Simulation summary

Crystal	Symmetry	Case	Theory	Remark	Result
layered hexagonal phase of AlN containing magnesium at 4.17% and titanium at 4.17% of the cation sites, constrained to stay flat	-	stress-free, one quasi-random Al44Mg2Ti2N48 cell	HSE06 on r²SCAN+rVV10 geometries	not checked against measurements	highest occupied level relative to that of the wurtzite phase, aligned at the anions 1.05 eV; lowest unoccupied level relative to that of the wurtzite phase, aligned at the anions -0.25 eV
4H-SiC(0001), with one H on each top Si atom, after adsorbing 6.1 HF per nm²	-	removal of one surface atom as SiF3(g), 0.98 nm² cell	HSE06//r²SCAN+rVV10	not checked against measurements; a rebuilt layer, which a real surface needn't reach; an upper bound; on the hexagonally stacked one of this polytype's two terraces	removal energy at the easiest site found, with any ligands taken from the surface 3.06 eV
h-BN	-	hydrogen interstitial (Hᵢ)	G₀W₀@r²SCAN + r²SCAN+rVV10 relaxation energies	the host's gap may be too narrow; not converged with the cell's size; not checked against measurements	transition level (+/-) above E_v 3.38 eV
pristine Cu(111)	-	O atom (in O2; bonded to O, and to Cu of the surface) of reacted O3 (split into O2 (on Cu) and O (on Cu)), coverage 1.14 per nm²	r²SCAN ΔSCF on r²SCAN+rVV10 geometries	not checked against measurements; other products may be lower	shift in the oxygen 1s binding energy with respect to oxygen bonded to oxygen in gaseous O₃, once the adsorbate-free surface's work function is added -7.04 eV; O 1s BE shift due to initial-state effects (reference: O attached to one O in an isolated O₃ molecule, after addition of the work function of the surface without adsorbate) -2.05 eV; final-state effect on the oxygen 1s core-level shift from oxygen bonded to another O atom in an isolated O₃ molecule after vacuum-level alignment with the adsorbate-free surface's work function -4.99 eV
β-Si3N4(0001) with 6.0 OH and 6.0 NH per nm²	-	bis(cyclopentadienyl)dimethylhafnium adsorbed, 1.50 nm² cell, gas at 10 Pa	transition-state theory on r²SCAN+rVV10	not checked against measurements; the slab has a lower form	log10 θ_mol,eq (fractional, non-reactive) at 250 °C -8.0
cubic Y2O3	Ia-3	Al on Y's site next to Si on Y's site, charge -1, C1 symmetry, local vibrational mode: the 4th highest of 5 found about its light atoms, mostly of atoms other than the defect's Si and Al	r2SCAN	the structure may be metastable in r2SCAN; may lie within the host's longitudinal optical band	modal KE fraction (nearby O, maximum of 3 values) 0.22; fractional contribution to the kinetic energy of the mode from one oxygen atom located 1.84 Å from the defect aluminum 0.13; kinetic energy distribution (KED) fraction for the Al atom in the defect 0.09; squared amplitude of the normalised mass-weighted eigenvector on a nearby O atom (2nd largest value among 3 such atoms) 0.07; normalised kinetic energy distribution (KED) weight of the O atom contributing 3rd most to the mode out of 3 nearby 0.05; fractional contribution to the kinetic energy of the mode from one oxygen atom located 1.79 Å from the defect aluminum 0.05
gaseous BrO2⁻	-	singlet, anion of: bromine dioxide	ωB97X-D3(BJ)	-	ω_1 (harmonic, 3 modes in ascending order) 306 cm-1; ω_2 (harmonic, 3 modes in ascending order) 763 cm-1; ω_3 (harmonic, 3 modes in ascending order) 782 cm-1
reaction SiH2SiH2* → 2 SiH2* on Si-terminated MnP-type RhSi(011) (axes b < a < c)	-	-	optB88-vdW//rev-vdW-DF2	not checked against measurements	ΔE of reaction with adsorbates at infinite separation -0.34 eV